Simulation summary

Crystal & System & Method & Remark & Result \\
\hline
solid Al(NMe3)H3 & hypothetical R3m molecular crystal with the packing of its Ga counterpart, primitive cell with Z = 1 & r²SCAN+rVV10//rev-vdW-DF2 & the same calculation in rev-vdW-DF2 missed its lab check on differences between like compounds; melting and decomposition are ignored; the crystal has an imaginary mode & log₁₀(P$_{sat}$/Pa) at 0 °C -0.1; log₁₀(P$_{sat}$/Pa) at 25 °C 1.0; log₁₀(P$_{sat}$/Pa) at 50 °C 1.9; log₁₀(P$_{sat}$/Pa) at 100 °C 3.4; sublimation temperature at 1 Torr vapor pressure 329 K \\
crystalline W$_2$(O$_2$CCF$_3$)$_4$ & molecules joined by long bonds, space group P-1, 1 formula unit per primitive cell, hypothetical packing copied from the Mo analogue & rev-vdW-DF2 & this method missed its lab check on differences between like compounds; melting and decomposition are ignored; this method overstates metal-organics' vapor pressures, on average over tenfold; a very soft mode may overstate the entropy and pressure; this functional's sublimation energies depend on the pseudopotentials & log₁₀(P$_{sat}$/Pa) at 25 °C -2.0; log₁₀(P$_{sat}$/Pa) at 50 °C -0.4; log₁₀(P$_{sat}$/Pa) at 100 °C 2.2; log₁₀(P$_{sat}$/Pa) at 150 °C 4.2; sublimation temperature at 1 Torr vapor pressure 371 K \\
crystalline Zr(BH$_4$)$_4$ & molecular solid, P-43m, 1 f.u. per primitive cell & PBE0-D4//rev-vdW-DF2 & the same calculation in rev-vdW-DF2 missed its lab check on differences between like compounds; melting and decomposition are ignored; the crystal has an imaginary mode & log₁₀(P$_{sat}$/Pa) at -25 °C 3.5; log₁₀(P$_{sat}$/Pa) at 25 °C 5.1; log₁₀(P$_{sat}$/Pa) at 75 °C 6.2; sublimation temperature at 1 Torr vapor pressure 218 K \\
solid Zn(C9H16NO)2 (C9H16NO has SMILES CCCCN=C(C)C=C(C)[O-]) & molecular crystal, SG P-1, 2 f.u./primitive cell & rev-vdW-DF2 & this method missed its lab check on differences between like compounds; melting and decomposition are ignored; this method overstates metal-organics' vapor pressures, on average over tenfold; this functional's sublimation energies depend on the pseudopotentials & log₁₀(P$_{sat}$/Pa) at 25 °C -6.0; log₁₀(P$_{sat}$/Pa) at 125 °C 0.3; log₁₀(P$_{sat}$/Pa) at 175 °C 2.4; log₁₀(P$_{sat}$/Pa) at 225 °C 4.1; sublimation temperature at 1 Torr vapor pressure 440 K \\
solid CH3NOSi (SMILES O=C=N[SiH3]) & molecular crystal, space group Pnma, Z = 4 & r²SCAN+rVV10//rev-vdW-DF2 & the same calculation in rev-vdW-DF2 missed its lab check on differences between like compounds; melting and decomposition are ignored; a very soft mode may overstate the entropy and pressure & log₁₀(P$_{sat}$/Pa) at -150 °C -5.2; log₁₀(P$_{sat}$/Pa) at -100 °C 0.6; log₁₀(P$_{sat}$/Pa) at -50 °C 3.7; log₁₀(P$_{sat}$/Pa) at 25 °C 6.4; sublimation temperature at 1 Torr vapor pressure 194 K \\
solid Cu2(C11H23N2O)2 (C11H23N2O has SMILES CC(C)N=C([N-]C(C)C)OC(C)(C)C) & molecular crystal, orthorhombic, Pbca, Z = 4 & r²SCAN-D4//rev-vdW-DF2 & the same calculation in rev-vdW-DF2 missed its lab check on differences between like compounds; melting and decomposition are ignored; this method overstates metal-organics' vapor pressures, on average over tenfold & log₁₀(P$_{sat}$/Pa) at 25 °C -4.9; log₁₀(P$_{sat}$/Pa) at 125 °C 1.4; log₁₀(P$_{sat}$/Pa) at 175 °C 3.5; log₁₀(P$_{sat}$/Pa) at 225 °C 5.2; sublimation temperature at 1 Torr vapor pressure 413 K \\
solid Nb2I10 & molecular crystal, space group P-1, 1 formula unit per primitive cell & PBE0-D4//rev-vdW-DF2 & the same calculation in rev-vdW-DF2 missed its lab check on differences between like compounds; melting and decomposition are ignored; the crystal's vibrations may need more k-points & log₁₀(P$_{sat}$/Pa) at 25 °C -9.6; log₁₀(P$_{sat}$/Pa) at 225 °C 0.4; log₁₀(P$_{sat}$/Pa) at 275 °C 1.7; log₁₀(P$_{sat}$/Pa) at 325 °C 2.8; sublimation temperature at 1 Torr vapor pressure 567 K \\
solid Ru(C5H4Br)(C5H5) (C5H4Br has SMILES Brc1ccc[cH-]1) & molecular crystal, SG P21/m, 2 f.u./primitive cell & PBE0-D4//rev-vdW-DF2 & the same calculation in rev-vdW-DF2 missed its lab check on differences between like compounds; melting and decomposition are ignored; this method overstates metal-organics' vapor pressures, on average over tenfold & log₁₀(P$_{sat}$/Pa) at 25 °C 1.1; log₁₀(P$_{sat}$/Pa) at 75 °C 3.2; log₁₀(P$_{sat}$/Pa) at 125 °C 4.7; sublimation temperature at 1 Torr vapor pressure 321 K \\
solid Y2(C4H14NSi2)6 (C4H14NSi2 has SMILES C[SiH](C)[N-][SiH](C)C) & molecular crystal, SG P-1, 2 f.u./primitive cell & r²SCAN-D4//rev-vdW-DF2 & the same calculation in rev-vdW-DF2 missed its lab check on differences between like compounds; melting and decomposition are ignored; this method overstates metal-organics' vapor pressures, on average over tenfold & log₁₀(P$_{sat}$/Pa) at 25 °C -3.0; log₁₀(P$_{sat}$/Pa) at 100 °C 2.1; log₁₀(P$_{sat}$/Pa) at 150 °C 4.5; log₁₀(P$_{sat}$/Pa) at 200 °C 6.4; sublimation temperature at 1 Torr vapor pressure 373 K \\
solid Ti(C8H11)Br3 (C8H11 has SMILES Cc1cc[c-](C)c1C) & molecular crystal, SG P-1, 2 f.u./primitive cell & PBE0-D4//rev-vdW-DF2 & the same calculation in rev-vdW-DF2 missed its lab check on differences between like compounds; melting and decomposition are ignored; this method overstates metal-organics' vapor pressures, on average over tenfold & log₁₀(P$_{sat}$/Pa) at 25 °C -0.6; log₁₀(P$_{sat}$/Pa) at 75 °C 1.8; log₁₀(P$_{sat}$/Pa) at 125 °C 3.5; log₁₀(P$_{sat}$/Pa) at 175 °C 4.8; sublimation temperature at 1 Torr vapor pressure 357 K \\
solid Ga2(C11H24Te2)Cl6 (C11H24Te2 has SMILES CC(C)(C)[Te]CCC[Te]C(C)(C)C) & molecular crystal, SG P-1, 2 f.u./primitive cell & r²SCAN-D4//rev-vdW-DF2 & the same calculation in rev-vdW-DF2 missed its lab check on differences between like compounds; melting and decomposition are ignored; this method overstates metal-organics' vapor pressures, on average over tenfold & log₁₀(P$_{sat}$/Pa) at 25 °C -12.3; log₁₀(P$_{sat}$/Pa) at 275 °C 1.7; log₁₀(P$_{sat}$/Pa) at 325 °C 3.1; log₁₀(P$_{sat}$/Pa) at 375 °C 4.2; sublimation temperature at 1 Torr vapor pressure 563 K \\
solid Pr(C5HMe4)3 (C5HMe4 has SMILES Cc1c(C)c(C)[cH-]c1C) & molecular crystal, SG R-3, 2 f.u./primitive cell & PBE0-D4//rev-vdW-DF2 & the same calculation in rev-vdW-DF2 missed its lab check on differences between like compounds; melting and decomposition are ignored; this method overstates metal-organics' vapor pressures, on average over tenfold & log₁₀(P$_{sat}$/Pa) at 25 °C -3.7; log₁₀(P$_{sat}$/Pa) at 200 °C 4.0; log₁₀(P$_{sat}$/Pa) at 250 °C 5.3; log₁₀(P$_{sat}$/Pa) at 300 °C 6.3; sublimation temperature at 1 Torr vapor pressure 412 K \\